DFT results

crystal; space group; theory; volume per atom [Å³ per atom]
MgZn5O6; R3, No. 146; DFT (PBE); 12.4